crystal & symmetry & case & method & remark & result \\
\hline
amorphous ternary oxide containing indium and zinc in a mole ratio of 5 to 1 & - & In atom (bonded to 5 O; to 6 O without the defect; 2.68 Å from the defect) at an O vacancy (charge +2; the missing O was bonded to 4 In; nearest metals In at 2.4 Å, In at 2.4 Å, In at 2.6 Å, In at 2.7 Å and In at 3.6 Å) & LAK on r2SCAN geometries & such values missed their lab check, which had only other elements; a learned potential made the glass & indium-115 quadrupolar coupling C_Q 314 MHz \\
bare Cu2O(111) & - & O atom (in C2F3O2; bonded to C; accepting an H bond from O) of reacted CF3COOH (split into C2F3O2 (on Cu) and H (on O)), coverage 0.81 per nm² & r2SCAN ΔSCF on r2SCAN+rVV10 geometries & not checked against measurements; another termination may be more stable; the surface is metastable, as it has a lower form; includes a rearrangement of the slab; other products may be lower; less sure, as electrons probably drifted into a level that the hole pulls down & E$_{B}$(O 1s) − E$_{B}$(O 1s, O bonded to C in CF$_{3}$COOH gas) -2.42 eV; final-state component ΔE$_{final}$ of the O 1s shift from O bonded to C in CF$_{3}$COOH gas -2.14 eV \\
H$_{2}$O$_{2}$ on Ir(111) with 7.8 preadsorbed CO per nm² & - & 1.03 nm² cell & optB88-vdW//rev-vdW-DF2 & the same calculation in rev-vdW-DF2 missed its lab check on clean surfaces; it binds differently on the clean surface & adsorption energy relative to that on the clean surface (positive = destabilized) 0.22 eV \\
zinc-blende InP & - & Si incorporated on the P sublattice (Si$_\text{P}$), charge 0, spin 1/2, about Cs symmetry, nucleus: In with 1 Si at 2.55 Å and 3 P at 2.57 Å, 2.55 Å from the atom with the most spin & DD-PBE0 on HSE06 geometries & sensitive to the k-mesh; rough, as it's sensitive to the k-mesh; the isotropic part lacks core polarization & indium-115 isotropic HFC constant -63.6 MHz; ¹¹⁵In anisotropic HF coupling A$_{aniso}$ (A∥ = A$_{iso}$ + 2A_aniso) -1.21 MHz \\
amorphous ternary oxide containing gallium and zinc in a mole ratio of 2 to 1 & - & O atom (bonded to 2 Ga and 2 Zn; 3.28 Å from the defect) at interstitial H (charge +1; as a hydroxyl; nearest metals Ga at 2.4 Å, Zn at 2.5 Å, Ga at 2.5 Å, Ga at 2.6 Å and Zn at 3.3 Å) & HSE06 on r2SCAN geometries & such values missed their lab check; a learned potential made the glass & ¹⁷O quadrupole coupling C_Q (eQV_zz/h) -4.12 MHz \\
monoclinic ZrO$_{2}$ & - & Mg–vacancy defect pair (Mg$_\text{Zr}$–v$_\text{O}$), charge +1, spin 1/2, on the O site with 3 Zr at a mean 2.09 Å, about C1 symmetry, nucleus: Zr with 7 O at 2.03 to 2.27 Å, 2.21 Å from the atom with the most spin & r2SCAN on HSE06 geometries & this charge is never the stable one; the isotropic part is numerically unsure by about 3 MHz; the isotropic part lacks core polarization; in a test radical the isotropic part was over 25% off the all-electron value & ⁹¹Zr isotropic hyperfine coupling constant 8.71 MHz \\
amorphous InGaZnO_x (In/Ga/Zn molar ratio 5/1/3) & - & O atom (bonded to 3 In and 1 Zn; 3.05 Å from the defect) at interstitial H (charge -1; as a hydroxyl; nearest metals Zn at 2.4 Å, Zn at 2.5 Å, In at 2.7 Å, In at 3.0 Å and Zn at 3.1 Å) & r2SCAN meta-GGA & such values missed their lab check; a learned potential made the glass; it may ionize in a larger cell; metals trap two of the electrons, and in HSE06 such forms are almost never as stable as charge +1; the sign means little, as η is near 1 & ¹⁷O quadrupole coupling C_Q (eQV_zz/h) 2.00 MHz; EFG tensor asymmetry 0.95 \\
amorphous ZrF4 & - & reaction Zr* + 4 F* + 2 PMe3(g) → Zr vacancy + ZrF4(PMe3)2(g) at a top Zr atom (originally bonded to 6 F), 1.39 nm² cell & HSE06-D3(BJ)//r2SCAN+rVV10 & not checked against measurements; one site of one small amorphous model & total reaction energy per atom removed 1.10 eV \\
gaseous MgF(NH2) & - & name: amidofluoromagnesium & binary-encounter-Bethe (BEB) theory on G0W0 levels//ωB97X-D3(BJ) & not checked against measurements & electron ionization (EI) cross-section peak energy 80 eV \\
hexagonal GaN & - & Al–Zn defect pair (Al$_\text{Ga}$–Zn$_\text{Ga}$), net spin 1 μB at charge 0 and 0 μB at charge -1 & DD-r2SCAN & from an extrapolated curve; such barriers missed their lab check, and real ones can be far lower & hole capture barrier E$_{b}$ (classical, CCD, initial charge state q = -1) 0.01 eV; Marcus barrier for hole capture in charge state -1 0.00 eV \\
amorphous ternary oxide containing indium and gallium in a mole ratio of 3 to 1 & - & Ga atom (neighbours O at 1.87, 1.93, 1.96 and 1.96 Å; H at 1.73 Å; nearest metal Ga at 3.03 Å; 1.72 Å from the defect) at interstitial H (charge -1; as H on metal; nearest metals Ga at 1.7 Å, In at 2.3 Å, Ga at 2.9 Å, Ga at 3.2 Å and In at 3.3 Å) & HSE06 on r2SCAN geometries & such values missed their lab check; a learned potential made the glass; usually not the lowest form at this charge & ⁷¹Ga QCC (C_Q) 25.9 MHz; EFG tensor asymmetry 0.26 \\
amorphous InGaZnO4 & - & O atom (bonded to 1 Ga and 2 Zn; to 1 In, 1 Ga and 1 Zn without the defect; 3.83 Å from the defect) at an O vacancy with one H 2.3 Å away (charge -1; as H on metal; the missing O was bonded to 1 In and 2 Ga; the metals nearest to the vacant site are Ga at 1.5 Å, Zn at 1.6 Å, Zn at 2.3 Å, Ga at 2.5 Å and Ga at 3.0 Å) & LAK on r2SCAN geometries & such values missed their lab check; a learned potential made the glass; metals trap two of the electrons, and in HSE06 such forms are almost never as stable as charge +1 & ¹⁷O quadrupole coupling C_Q (eQV_zz/h) 4.19 MHz \\
adsorbate-free Cu(100) & - & N atom (bonded to 2 C and Si, and to Cu of the surface; one of 2 alike) of intact adsorbed SiMe2(NMe2)2, coverage 0.99 per nm² & PBEsol ΔSCF on r2SCAN+rVV10 geometries & not checked against measurements; the hole is probably overscreened in this small cell & vacuum-referenced N 1s binding-energy shift (work function of the adsorbate-free surface added) vs. gas-phase SiMe2(NMe2)2 (N bonded to 2 C and Si) 0.56 eV \\
4H-SiC & - & Hg incorporated on the Si sublattice (Hg$_\text{Si}$), 4H polytype, charge -1, spin 1/2, on the hexagonal site of Si, about C1 symmetry, nucleus: Si with 4 C at 1.84 to 1.90 Å, 1.84 Å from the atom with the most spin, mean of 2 alike & HSE06 hybrid DFT & - & ∫(ρ↑ − ρ↓) dV over the atom's Voronoi cell 0.003 electrons; integrated s spin density inside the atomic PAW sphere -0.002 electrons; spin-up minus spin-down p occupation in the atom's PAW sphere -0.006 electrons; d contribution to the site's PAW-sphere spin magnetisation 0.007 electrons \\
gaseous CoCl(CO)3 & - & name: tricarbonylchlorocobalt & CCSD(T)//ωB97X-D3(BJ) & not checked against measurements; a large triples correction; a ground state's spin is unsure & adiabatic ionisation potential (AIP) 8.55 eV \\
amorphous InGaZnO_x (In/Ga/Zn molar ratio 5/1/6) & - & O atom (bonded to 1 In and 3 Zn; 3.62 Å from the defect) at interstitial H (charge -1; as a hydroxyl; nearest metals Zn at 2.5 Å, Zn at 2.6 Å, Ga at 2.7 Å, In at 2.7 Å and In at 2.8 Å) & r2SCAN meta-GGA & not checked against measurements; a learned potential made the glass; it may ionize in a larger cell; metals trap two of the electrons, and in HSE06 such forms are almost never as stable as charge +1; includes a lasting rearrangement of the glass; without the cell's charged background, about 0.2 eV higher per unit of positive charge; with the core hole its sign may differ & initial-state O 1s core-level binding energy shift relative to the O average in the defect-free film 0.35 eV; change in the atom's initial-state O 1s binding energy on introducing the defect 0.29 eV \\
antipolar orthorhombic (Pbca) HfO2 with Lu on 6.25% of the cation sites and compensating vacancies on 1.56% of the O sites & - & clamped to the polar phase's (001) plane at 0% biaxial strain, in its own lowest orientation, one quasi-random Hf30Lu2O63 cell & r2SCAN+rVV10 & not checked against measurements & relative energy (polar Pca2_1 film = 0) -13.6 meV per formula unit \\
zinc-blende GaP & F$\bar{4}$3m & vacancy–H defect pair (v$_\text{P}$–H$_\text{i}$), charge +1, spin 1/2, about Cs symmetry, nucleus: Ga with 3 P at 2.34 to 2.37 Å, with the most spin & HSE06 hybrid DFT & this charge is never the stable one; the isotropic part lacks core polarization & smallest-magnitude principal value of the ⁶⁹Ga hyperfine tensor 1109 MHz; intermediate-magnitude principal value of the ⁶⁹Ga hyperfine tensor 1113 MHz; ⁶⁹Ga A-tensor eigenvalue of largest magnitude 1323 MHz \\
amorphous ternary oxide containing indium and gallium in a mole ratio of 1 to 5 & - & O atom (bonded to 3 Ga; 2.36 Å from the defect) at an O vacancy (charge +2; the missing O was bonded to 1 In and 2 Ga; nearest metals In at 1.9 Å, Ga at 2.0 Å, Ga at 2.6 Å, Ga at 2.7 Å and In at 3.3 Å) & r2SCAN meta-GGA & such values missed their lab check; a learned potential made the glass; includes a lasting rearrangement of the glass & ¹⁷O quadrupole coupling C_Q (eQV_zz/h) 6.86 MHz; EFG tensor asymmetry 0.22 \\
Cd atom dissolved interstitially in amorphous Si$_{3}$N$_{4}$ & - & charge 0, mean over cells' lowest sites & r2SCAN meta-GGA & not checked against measurements; a learned potential made the glass; the guest binds to a flaw of the glass in some cells & incorporation energy with respect to bulk Cd 1.15 eV; solution energy relative to a free Cd atom 0.08 eV \\
rutile SnO$_{2}$ & P4$_{2}$/mnm & Ca incorporated on the Sn sublattice (Ca$_\text{Sn}$), net spin 1 μB at charge -1 and 0 μB at charge -2 & HSE06 hybrid DFT & such energies were too low in their lab check & classical (Franck-Condon) emission energy for radiative electron capture at charge -1 0.43 eV; vertical defect-to-conduction-band transition energy, initial charge -2 2.51 eV; vertical emission energy for radiative hole capture at charge state -2 0.35 eV; vertical photoionization energy for hole emission from charge state -1 2.43 eV \\
otherwise H-terminated Si(110) & - & band of the bend of SiH bonded to three Si (8 modes per cell) at the reacting site after the step BCl3(g) → BCl2* + Cl* (at two bonded surface atoms (bare Si and bare Si)), 1.3 nm² cell & r2SCAN+rVV10 & not checked against measurements; the product may have lower forms & surface-normal component of the infrared intensity per cell 4.9 km/mol \\
wurtzite AlN(0001) sandwiched between short-circuited Ru(0001) electrodes & - & 8 cation planes thick, hcp Ru strained to fit the film, abrupt single-domain model, with 1/3 N added for each outermost cation at its top interface, polarized away from the top interface, at the interface that the polarization points away from & r2SCAN+rVV10 & not checked against measurements & density of atomic contacts across the interface between film-side N and electrode-side Ru 16.0 per nm²; smallest interatomic separation between film-side N and electrode-side Ru 1.98 Å; average contact length d$_{avg}$ from nitrogen in the film to ruthenium in the electrode 2.05 Å; density of atomic contacts across the interface between film-side Al and electrode-side Ru 12.0 per nm²; smallest interatomic separation between film-side Al and electrode-side Ru 3.06 Å; average contact length d$_{avg}$ from aluminum in the film to ruthenium in the electrode 3.08 Å \\
hydroxylated monoclinic HfO$_{2}$($\bar{1}$11) with 2.3 terminal OH and 2.3 bridging OH per nm², after 3.1 exchanges per nm² of OH for Cl & - & one impact of a neutral 25 eV Ar atom, incident along the normal, aimed at a point 0.1 Å from the highest Hf atom, on a line that passes 1.87 Å from O at the top and 0.10 Å from Hf 1.0 Å below the top, slab at 0 K, depths below the host's highest atom, negative above it & r2SCAN molecular dynamics & the total energy wasn't well conserved; one trajectory, not a mean & ΔPE at 519.5 fs 5.27 eV \\
MgO & Fm-3m & Zn on Mg's site, charge +1, spin 1/2, about D2h symmetry, nucleus: O with 6 Mg at 2.08 to 2.12 Å, 3.0 Å from the atom with the most spin, mean of 4 alike & DD-PBE0 on HSE06 geometries & - & ¹⁷O isotropic hyperfine coupling constant -0.64 MHz; anisotropic ¹⁷O hyperfine coupling constant b (A∥ = a + 2b) -1.55 MHz; ¹⁷O quadrupole coupling constant -0.33 MHz; ∫(ρ↑ − ρ↓) dV over the atom's Voronoi cell 0.008 electrons \\
HfSiO4 & I41/amd & Sn on Hf's site, charge -1, spin 1/2, about D2d symmetry, nucleus: Si with 4 O at 1.61 to 1.63 Å, 3.65 Å from the atom with the most spin, mean of 4 alike & r2SCAN on HSE06 geometries & this charge is never the stable one & ∫(ρ↑ − ρ↓) dV over the atom's Voronoi cell 0.005 electrons \\
I41/amd TiO$_{2}$ (anatase) as a freestanding (101) slab 6 cation layers thick & - & 2×1 cell, bare, doped with 1 Al for Ti and 1 F for O per 39 Å² cell, dopants in the outermost cation layer & LDA on r2SCAN+rVV10 geometries & the same calculation in r2SCAN+rVV10 missed its lab check & E$_{seg}$ (referenced to the film center, negative if favorable) -0.236 eV per Al \\
wurtzite AlN & - & Mn incorporated on the Al sublattice (Mn$_\text{Al}$), charge +1, spin 3/2, about Cs symmetry, nucleus: Al with 4 N at 1.87 to 1.94 Å, 3.11 Å from the atom with the most spin, mean of 2 alike & HSE06 hybrid DFT & the isotropic part lacks core polarization & ²⁷Al principal hyperfine constant A$_{ii}$ (smallest in magnitude) 5.38 MHz; ²⁷Al principal hyperfine constant A$_{ii}$ (middle in magnitude) 5.66 MHz; largest-magnitude principal value of the ²⁷Al hyperfine tensor 8.26 MHz \\
amorphous InGaZnO_x (In/Ga/Zn molar ratio 1/2/1) & - & O atom (bonded to 1 In, 2 Ga and 1 Zn; 2.62 Å from the defect) at an O vacancy with two H 2.2 and 4.7 Å away (charge +2; as one H on metal and a hydroxyl; the missing O was bonded to 2 In, 1 Ga and 1 Zn; the metals nearest to the vacant site are Zn at 2.0 Å, Ga at 2.1 Å, In at 2.5 Å, In at 2.9 Å and Ga at 3.2 Å) & HSE06 on r2SCAN geometries & such values missed their lab check; a learned potential made the glass & ¹⁷O quadrupole coupling C_Q (eQV_zz/h) 3.03 MHz \\
Cr at the Σ19 symmetric tilt grain boundary of bcc Mo with boundary plane (116) and tilt axis [1$\bar{1}$0] & - & substituting for Mo 3.3 Å from the boundary plane, one solute atom per 0.61 nm² & r2SCAN meta-GGA & this method missed its lab check & segregation energy ΔE$_{seg}$ from a bulk Mo substitutional site (negative if bound) -0.10 eV \\
reaction of Sn(CH$_{3}$)(OH)$_{3}$ with H$_{2}$O to form Sn(OH)$_{4}$ and CH$_{4}$ in the gas phase & - & - & transition-state theory with Eckart tunneling on ωB97M-V//ωB97X-D3(BJ) & this method missed its lab check on rates & log10 of the high-pressure-limit rate constant (cm³ molecule⁻¹ s⁻¹) at 100 °C -32.0; log10 of the high-pressure-limit rate constant (cm³ molecule⁻¹ s⁻¹) at 200 °C -28.4; log10 of the high-pressure-limit rate constant (cm³ molecule⁻¹ s⁻¹) at 300 °C -25.9; log10 of the high-pressure-limit rate constant (cm³ molecule⁻¹ s⁻¹) at 400 °C -24.1 \\
β-Ga$_{2}$O$_{3}$ & C2/m & Ca–Li defect pair (Ca$_\text{Ga}$–Li$_\text{i}$), in its lowest form at each charge & HSEsol & not checked against measurements & trap level E$_{t}$ − E$_{v}$ (+/0) 0.45 eV; pressure coefficient of the energy separation from the VBM up to the (+1/0) level 10 meV/GPa; pressure coefficient of the depth of the (+1/0) charge transition level below the conduction band edge 35 meV/GPa \\